Hf5N4 (C2/m), no spin by r²SCAN -> calculated density 13.62 g/cm3, cohesion energy 7.36 eV atom⁻¹, Fermi-level density of states 0.364 per eV per atom
CaLiSb (F-43m) by r²SCAN+rVV10 -> calculated density 3.82 g/cm3, ΔE vs. competing phases 176 meV per atom, cohesion energy 3.15 eV atom⁻¹
BiMg3Sb (P3m1) by r²SCAN+rVV10 -> calculated density 5.02 g/cm3, ΔE vs. competing phases 6 meV per atom, cohesion energy 2.55 eV atom⁻¹
Ta2Hf2C3F (R3m), no spin by r²SCAN -> calculated density 11.41 g/cm3, cohesion energy 7.65 eV atom⁻¹, Fermi-level density of states 0.814 per eV per atom
Y2SrO2 (I4/mmm) by r²SCAN+rVV10 -> calculated density 3.58 g/cm3, ΔE vs. competing phases 79 meV per atom, cohesion energy 5.80 eV atom⁻¹, Fermi-level density of states 0.39 per eV per atom
Sc3AsTe (P21/m) by r²SCAN+rVV10 -> calculated density 4.99 g/cm3, ΔE vs. competing phases 64 meV per atom, cohesion energy 4.83 eV atom⁻¹, Fermi-level density of states 0.54 per eV per atom
Cs2GeCl6 (Fm-3m) by r²SCAN+rVV10 -> calculated density 3.50 g/cm3, ΔE vs. competing phases -62 meV per atom, cohesion energy 3.24 eV atom⁻¹ [measured: density = 3.45 g/cm³ ((NH4)2PtCl6 type, single crystal)]
PbLi2O3 (C2/c) by r²SCAN -> calculated density 6.88 g/cm3, ΔE vs. competing phases 9 meV per atom, cohesion energy 3.99 eV atom⁻¹
CoPrGe (P4/nmm) by r²SCAN -> calculated density 7.36 g/cm3, ΔE vs. competing phases 33 meV per atom, Fermi-level density of states 0.31 per eV per atom
RuZr2 (Fd-3m) by r²SCAN -> calculated density 7.89 g/cm3, ΔE vs. competing phases 112 meV per atom, cohesion energy 6.26 eV atom⁻¹, Fermi-level density of states 0.71 per eV per atom
Zn2Ni9Mo (P4/mmm) by r²SCAN -> calculated density 9.35 g/cm3, ΔE vs. competing phases 5 meV per atom, cohesion energy 4.31 eV atom⁻¹, Fermi-level density of states 0.50 per eV per atom
AlTc2Ti3 (P-3m1) by r²SCAN -> calculated density 6.71 g/cm3, ΔE vs. competing phases -23 meV per atom, cohesion energy 5.63 eV atom⁻¹, Fermi-level density of states 0.58 per eV per atom
V3AsTe3 (P63/m) by r²SCAN -> calculated density 5.96 g/cm3, ΔE vs. competing phases 38 meV per atom, cohesion energy 3.95 eV atom⁻¹
Pt3Sn2Sb4 (Pbca) by r²SCAN -> calculated density 10.45 g/cm3, ΔE vs. competing phases 48 meV per atom, cohesion energy 4.21 eV atom⁻¹, Fermi-level density of states 0.50 per eV per atom
WCa3O6 (R-3) by r²SCAN+U -> calculated density 4.79 g/cm3, ΔE vs. competing phases -58 meV per atom
ZrBa2O4 (Pbam) by r²SCAN -> calculated density 6.00 g/cm3, ΔE vs. competing phases 120 meV per atom, cohesion energy 6.28 eV atom⁻¹